DFT results

At the PBEsol level, MgZnTe2 (space group P3m1) (+2.4% biaxial strain in the (0001) plane) shows a direction-averaged hole mass m_h (harmonic mean) of 0.315 m_e, an energy relative to the unstrained structure of 7.384 meV atom⁻¹ and a half-trace of the in-plane stress tensor (compression negative) of 1.734 GPa.
At the SCAN level, titanium mononitride (space group Fm-3m) (using the InN cell parameters) (remark: without LO-TO splitting) shows a highest Γ-point phonon frequency of 222 cm-1.
According to PBEsol, GeSi3O8 (space group R3m) has a volume per atom of 18.0 Å3/atom.
According to LDA, Fe2CoPd (space group Pmmm) has a net spin moment of 1.81 μB/atom.
At the vdW-DF-cx level, SnMoS3Se (space group P3m1) (6 GPa) shows a volume per atom of 18.4 Å3/atom.
At the PET-OMat-S (machine-learned potential) level, KLiS2 (space group P3m1) shows a volume per atom of 24.7 Å3/atom.
At the revPBE level, CdZnS2 (space group P3m1) (biaxially strained by -1.2% in the (10-10) plane) shows a direction-averaged hole mass m_h (harmonic mean) of 0.534 m_e, an energy relative to the unstrained structure of 1.949 meV atom⁻¹ and a half-trace of the in-plane stress tensor (compression negative) of -1.114 GPa.
According to PBEsol, GaAl5As6 (space group P3m1) has a volume per atom of 22.9 Å3/atom.
According to MACE-MPA-0 (machine-learned potential), Na2Li2OSe (space group R3m) has a volume per atom of 17.4 Å3/atom.
According to PBE, a sheet of ZrSnS4 (+3% uniaxial strain in its plane, at right angles to a shortest lattice vector) has a calculated E_gap of 0.19 eV.
At the SevenNet-l3i5 (machine-learned potential) level, CrFeB2 (space group I4_1md) (uniaxial [110] strain of +1%) shows an energy relative to the unstrained structure of 0.904 meV atom⁻¹ and a longitudinal stress in uniaxial tension (+) or compression (−) of 3.475 GPa.
At the PBEsol level, YLuO3 (space group P3m1) (remark: without LO-TO splitting) shows a highest Γ-point phonon frequency of 524 cm-1.